Formula & Space group & Method & Result \\
\hline
Sm2Mn2Fe15 & R-3m & r²SCAN & closest Fe–Fe contact distance 2.45 Å; closest Mn–Mn contact distance 2.55 Å; Sm–Mn nearest-neighbor distance 2.99 Å \\
SrRhBi2 & Immm, No. 71 & r2SCAN+rVV10 & Rh–Bi nearest-neighbor distance 2.71 Å; Sr–Bi nearest-neighbor distance 3.30 Å; Sr–Rh nearest-neighbor distance 3.55 Å \\
Ra2MgRuO6 & Fm-3m, No. 225 & r²SCAN & Ru–O nearest-neighbor distance 1.94 Å; Mg–O nearest-neighbor distance 2.15 Å; Ra–O nearest-neighbor distance 2.89 Å \\
MgPd6Pt2 & P42/mnm, No. 136 & r²SCAN & Mg–Pd nearest-neighbor distance 2.74 Å; Pd–Pt nearest-neighbor distance 2.75 Å \\
KAg2SnBr8 & P-1, No. 2 & r2SCAN+rVV10 & Ag–Br nearest-neighbor distance 2.55 Å; Sn–Br nearest-neighbor distance 2.59 Å; K–Br nearest-neighbor distance 3.23 Å \\
Ba4SnP & P4/mmm, No. 123 & r²SCAN & Ba–P nearest-neighbor distance 3.40 Å; Ba–Sn nearest-neighbor distance 3.56 Å \\
V4Pd5 & I4/mmm, No. 139 & r²SCAN & closest Pd–Pd contact distance 2.70 Å; closest V–V contact distance 2.71 Å \\
Hf2V3Ir & R-3m, No. 166 & r²SCAN & closest V–V contact distance 2.57 Å; V–Ir nearest-neighbor distance 2.59 Å; Hf–Ir nearest-neighbor distance 3.01 Å \\